DFT results

Crystal, Space group, Case, Functional, Remark, Result, experimental value
tantalum pentoxide, I4/mmm, -, vdW-DF2, -, heat of formation -3.06 eV/atom, "Ta2O5 (β, orthorhombic): formation enthalpy -2045.3 kJ/mol"
BiCoZr, F-43m, -, r2SCAN0, -, computed band gap 2.12 eV, -
SnW2TaSe3S5, P3m1, (0001) in-plane biaxial strain of +1.6%, PBE+D3(BJ), -, strain energy 5.301 meV atom⁻¹; mean in-plane stress σ_∥ (positive = tensile) 2.495 GPa, -
Au5Cu3Sn8, P2/m, -1% uniaxial strain along [001], PBEsol, -, maximum first-shell bond length around gold 2.900 Å; average Poisson strain 0.286 %, -
Zr5TiN6, C2/m, -, PBE, doubtful: it includes the strain energy of another functional's geometry, heat of formation -1.72 eV/atom, -
KCaCO3F, P-6m2, -2.4% biaxial strain in the (0001) plane, PBE+D3, -, ε_∞ (isotropic average) 2.467; orientationally averaged refractive index in the long-wavelength limit 1.571; optical birefringence (extraordinary minus ordinary) -0.133, -
Cu2AgCo, C2/m, "+3% (001) biaxial strain, out-of-plane dimension fixed", MACE-MPA-0 (machine-learned potential), -, strain energy 20.18 meV atom⁻¹; mean in-plane stress σ_∥ (positive = tensile) 7.379 GPa, -
In2Ga2N3As, R3m, -, PET-OMat-S (machine-learned potential), -, lowest optical-branch frequency at the BZ center (negative for an imaginary mode) 31.38 cm-1, -